Simulation summary

When CaAgMgSi2 in I-4m2 is calculated with hybrid DFT (HSE06), the elastic stiffness constant C33 is 149.2 GPa, the elastic stiffness constant C44 is 54.59 GPa, the polycrystalline Poisson's ratio ν (Hill average) is 0.218, the longitudinal wave velocity of the polycrystalline aggregate is 5.825 km/s, the transverse elastic wave velocity in the polycrystal is 3.499 km/s and the Debye temperature from elastic wave velocities is 424.8 K.

When Ta2MoW5 in P-4m2 is calculated with DFT (PBEsol), the elastic stiffness constant C33 is 495.8 GPa, the elastic stiffness constant C44 is 107.9 GPa, the polycrystalline Poisson's ratio ν (Hill average) is 0.310, the longitudinal wave velocity of the polycrystalline aggregate is 5.061 km/s, the transverse elastic wave velocity in the polycrystal is 2.654 km/s and the Debye temperature from elastic wave velocities is 350.6 K.

When Ta4WMo in P4/mmm, #123 is calculated with DFT (PBEsol), the elastic stiffness constant C33 is 340.0 GPa, the elastic stiffness constant C44 is 46.90 GPa, the polycrystalline Poisson's ratio ν (Hill average) is 0.381, the longitudinal wave velocity of the polycrystalline aggregate is 4.358 km/s, the transverse elastic wave velocity in the polycrystal is 1.911 km/s and the Debye temperature from elastic wave velocities is 250.6 K.

When HfPtGe2 in P4/nmm is calculated with DFT (PBEsol), the elastic stiffness constant C33 is 217.1 GPa, the elastic stiffness constant C44 is 79.51 GPa, the polycrystalline Poisson's ratio ν (Hill average) is 0.297, the longitudinal wave velocity of the polycrystalline aggregate is 4.301 km/s, the transverse elastic wave velocity in the polycrystal is 2.311 km/s and the Debye temperature from elastic wave velocities is 300.5 K.

When Ag2SbGaO4 in P-3m1 is calculated with DFT (PBEsol), the elastic stiffness constant C33 is 365.1 GPa, the elastic stiffness constant C44 is 13.28 GPa, the polycrystalline Poisson's ratio ν (Hill average) is 0.383, the longitudinal wave velocity of the polycrystalline aggregate is 4.643 km/s, the transverse elastic wave velocity in the polycrystal is 2.019 km/s and the Debye temperature from elastic wave velocities is 282.1 K.

We ran DFT (PBEsol) on Sr3Sc2O5S in P4/mmm, #123 and found that its elastic stiffness constant C33 is 108.3 GPa, its elastic stiffness constant C44 is 9.41 GPa and its polycrystalline Poisson's ratio ν (Hill average) is 0.364.

We ran hybrid DFT (HSE06) on ScNb2Mg in P4/mmm, #123 and found that its elastic stiffness constant C33 is 148.3 GPa, its elastic stiffness constant C44 is 78.35 GPa and its polycrystalline Poisson's ratio ν (Hill average) is 0.300.

When TiMoRu in P4/nmm, #129 is calculated with DFT (PBEsol), the elastic stiffness constant C33 is 371.6 GPa, the elastic stiffness constant C44 is 94.59 GPa, the orientationally averaged unscreened plasma frequency is 4.646 eV, the in-plane Drude plasma frequency is 5.200 eV, the c-axis unscreened plasma energy is 3.267 eV and the (ρλ)_avg over directions is 10.84 10⁻¹⁶ Ω m².

We ran DFT (PBEsol) on Sc4AlGaN2 in P-6m2, #187 and found that its elastic stiffness constant C33 is 227.5 GPa, its elastic stiffness constant C44 is 75.70 GPa, its polycrystalline Poisson's ratio ν (Hill average) is 0.216, its longitudinal wave velocity of the polycrystalline aggregate is 7.373 km/s, its transverse elastic wave velocity in the polycrystal is 4.436 km/s and its Debye temperature from elastic wave velocities is 584.5 K.

When Nb2NiAl8 in P4/mmm is calculated with hybrid DFT (HSE06), the elastic stiffness constant C33 is 204.1 GPa, the elastic stiffness constant C44 is 79.40 GPa, the polycrystalline Poisson's ratio ν (Hill average) is 0.260, the longitudinal wave velocity of the polycrystalline aggregate is 7.127 km/s, the transverse elastic wave velocity in the polycrystal is 4.060 km/s and the Debye temperature from elastic wave velocities is 539.6 K.

When Pb2CGe in P-4m2, #115 is calculated with DFT (PBEsol), the elastic stiffness constant C33 is 71.20 GPa, the elastic stiffness constant C44 is 26.36 GPa, the polycrystalline Poisson's ratio ν (Hill average) is 0.352, the longitudinal wave velocity of the polycrystalline aggregate is 3.153 km/s, the transverse elastic wave velocity in the polycrystal is 1.508 km/s and the Debye temperature from elastic wave velocities is 173.7 K.

We ran DFT (PBEsol) on CrCu5 in P4/mmm (remark: not the ground state; doubtful) and found that its elastic stiffness constant C33 is 253.3 GPa, its elastic stiffness constant C44 is 101.7 GPa, its polycrystalline Poisson's ratio ν (Hill average) is 0.341, its longitudinal wave velocity of the polycrystalline aggregate is 5.498 km/s, its transverse elastic wave velocity in the polycrystal is 2.700 km/s and its Debye temperature from elastic wave velocities is 402.6 K.

We ran DFT (PBEsol) on Ba2Ga3Si in P-6m2 and found that its elastic stiffness constant C33 is 77.83 GPa, its elastic stiffness constant C44 is 33.35 GPa, its orientationally averaged unscreened plasma frequency is 3.220 eV, its in-plane Drude plasma frequency is 3.848 eV, its (ρλ)_avg over directions is 22.17 10⁻¹⁶ Ω m² and its bulk resistivity × MFP, basal plane is 15.65 10⁻¹⁶ Ω m².

When Pd7Zn in I4/mmm is calculated with DFT (PBEsol), the elastic stiffness constant C33 is 236.9 GPa, the elastic stiffness constant C44 is 84.18 GPa, the polycrystalline Poisson's ratio ν (Hill average) is 0.369, the longitudinal wave velocity of the polycrystalline aggregate is 4.804 km/s, the transverse elastic wave velocity in the polycrystal is 2.190 km/s and the Debye temperature from elastic wave velocities is 302.4 K.

When Ti5Ru in P4/mmm, #123 is calculated with DFT (PBEsol), the elastic stiffness constant C33 is 166.9 GPa, the elastic stiffness constant C44 is 74.31 GPa, the orientationally averaged unscreened plasma frequency is 4.622 eV, the in-plane Drude plasma frequency is 5.191 eV, the c-axis unscreened plasma energy is 3.194 eV and the (ρλ)_avg over directions is 7.694 10⁻¹⁶ Ω m².

When Ra2AsI in R-3m is calculated with DFT (PBEsol), the elastic stiffness constant C33 is 34.57 GPa, the elastic stiffness constant C44 is 15.36 GPa, the polycrystalline Poisson's ratio ν (Hill average) is 0.280, the longitudinal wave velocity of the polycrystalline aggregate is 2.605 km/s, the transverse elastic wave velocity in the polycrystal is 1.440 km/s and the Debye temperature from elastic wave velocities is 135.4 K.

When La2ScInO in P4/mmm, #123 is calculated with DFT (PBEsol), the elastic stiffness constant C33 is 134.2 GPa, the elastic stiffness constant C44 is 50.08 GPa, the polycrystalline Poisson's ratio ν (Hill average) is 0.295, the longitudinal wave velocity of the polycrystalline aggregate is 4.386 km/s, the transverse elastic wave velocity in the polycrystal is 2.365 km/s and the Debye temperature from elastic wave velocities is 277.3 K.

We ran DFT (PBEsol) on Ni6Ge2Si in P-6, #174 and found that its elastic stiffness constant C33 is 200.9 GPa, its elastic stiffness constant C44 is 94.77 GPa, its polycrystalline Poisson's ratio ν (Hill average) is 0.342, its longitudinal wave velocity of the polycrystalline aggregate is 5.846 km/s, its transverse elastic wave velocity in the polycrystal is 2.864 km/s and its Debye temperature from elastic wave velocities is 427.2 K.

We ran DFT (PBEsol) on VHfCN in I-4m2, #119 and found that its elastic stiffness constant C33 is 570.0 GPa, its elastic stiffness constant C44 is 153.4 GPa, its polycrystalline Poisson's ratio ν (Hill average) is 0.220, its longitudinal wave velocity of the polycrystalline aggregate is 7.191 km/s, its transverse elastic wave velocity in the polycrystal is 4.310 km/s and its Debye temperature from elastic wave velocities is 650.1 K.

When Ca2RhZn3 in R-3m, #166 is calculated with DFT (PBEsol), the elastic stiffness constant C33 is 140.5 GPa, the elastic stiffness constant C44 is 39.97 GPa, the orientationally averaged unscreened plasma frequency is 4.436 eV, the in-plane Drude plasma frequency is 4.826 eV, the c-axis unscreened plasma energy is 3.530 eV and the (ρλ)_avg over directions is 12.82 10⁻¹⁶ Ω m².

We ran DFT (PBEsol) on CdIn2SiAs4 in I-42m, #121 and found that its elastic stiffness constant C33 is 81.63 GPa, its elastic stiffness constant C44 is 39.27 GPa, its polycrystalline Poisson's ratio ν (Hill average) is 0.294, its longitudinal wave velocity of the polycrystalline aggregate is 4.303 km/s, its transverse elastic wave velocity in the polycrystal is 2.323 km/s and its Debye temperature from elastic wave velocities is 261.1 K.

We ran DFT (r2SCAN) on YAg in P6_3/mmc, #194 and found that its elastic stiffness constant C33 is 77.10 GPa, its elastic stiffness constant C44 is 32.82 GPa and its polycrystalline Poisson's ratio ν (Hill average) is 0.412.

We ran DFT (PBEsol) on RbAgF2 in R-3m and found that its elastic stiffness constant C33 is 61.83 GPa, its elastic stiffness constant C44 is 2.08 GPa, its polycrystalline Poisson's ratio ν (Hill average) is 0.416, its longitudinal wave velocity of the polycrystalline aggregate is 2.408 km/s, its transverse elastic wave velocity in the polycrystal is 0.912 km/s and its Debye temperature from elastic wave velocities is 105.8 K.

When Ti7NbC4 in R3m, #160 is calculated with DFT (PBEsol), the elastic stiffness constant C33 is 306.6 GPa, the elastic stiffness constant C44 is 63.58 GPa, the polycrystalline Poisson's ratio ν (Hill average) is 0.291, the longitudinal wave velocity of the polycrystalline aggregate is 6.976 km/s, the transverse elastic wave velocity in the polycrystal is 3.790 km/s and the Debye temperature from elastic wave velocities is 533.7 K.